HSE06 gives ordered ZnS₀.₅Se₀.₅ [P4̄m2] a computed band gap of 2.6 eV.
LDA predicts that TiRuCN [R3m] has a computed band gap of 0.0 eV.
HSE06@PBE predicts that PbGeC2 [P-4m2] (+2% uniaxial strain along [110], other dimensions held) has a computed smallest direct gap of 0.948 eV.
r2SCAN gives Hf3ZrN2 [Cc] (remark: doubtful: it includes the strain energy of another functional's geometry) an E_f of -1.4 eV atom⁻¹.
PBE+U gives KCr3TaO9 [Pmn21] a net magnetization of 0.4 μB per atom.
PET-OMAD-S+D3(BJ) (machine-learned potential) gives ordered Sc₀.₇₅Al₀.₂₅N [P4/mmm] (+2.4% uniaxial strain along [110]) a lowest ω_opt(Γ) (< 0 if imaginary) of -96.93 cm⁻¹.
PBE gives rock-salt indium monophosphide [Fm3̄m] (remark: doubtful: it includes the strain energy of another functional's geometry) an energy relative to zinc blende of 240.8 meV per atom.
PW91 predicts that Y3GaC [Pm-3m] (remark: doubtful: it includes the strain energy of another functional's geometry) has an E_f of -0.6 eV atom⁻¹.
optB88-vdW predicts that YScIn₂N₄ [Cm] (+3% shear strain between [001] and [010]) has a strain energy of 3.672 meV per atom and a τ of 2.971 GPa.
PET-OMat-S (machine-learned potential) predicts that PdPt₅ [P6̄m2] has an E_f of 0.0 eV atom⁻¹.
PBE predicts that Cd2InGa3O8 [R-3m] has an average electron effective mass of 0.19 m0.
PET-OMAD-S (machine-learned potential) predicts that BaZrAg₂Sb₄ [P4mm] has an elastic modulus C44 of 31.04 GPa.